Computed values

formula & space group & method & result \\
\hline
tetragonal Pt$_9$InSn$_2$ & P4/mmm & r²SCAN & reflectance (λ = 450 nm) 59 %; reflectance (λ = 550 nm) 66 %; reflectance (λ = 633 nm) 64 %; reflectance (λ = 650 nm) 64 % \\
KAgCrCl6 & C2 & HSE06 & maximum absolute site-projected moment within Cr spheres 2.73 μB; maximum absolute site-projected moment within Ag spheres 0.42 μB; maximum absolute site-projected moment within Cl spheres 0.12 μB \\
trigonal Na$_3$Zn$_2$NiF$_9$ & P$\bar{3}$m1 & r2SCAN+U & calculated E$_g$ 4.08 eV \\
tetragonal Fr$_4$PoSe & P4/mmm & r2SCAN+rVV10 & m$_h$* (ab plane) 2.8 m_0; hole mass parallel to the c-axis 2.0 m_0 \\
cubic RaEuHfSnO$_6$ & F$\bar{4}$3m & r²SCAN & saturation magnetisation μ_0M_s 0.57 T \\
LaIn(AsO4)2 & I-4 & r²SCAN & In quadrupolar coupling magnitude 67.7 MHz; highest In NQR frequency 11.3 MHz \\
cubic FeIrCuGa & F$\bar{4}$3m & r²SCAN & N(E$_F$) 0.50 per eV per atom \\
LaCrAl5 & P4/mmm & r²SCAN & net magnetization 0.00 μB/atom \\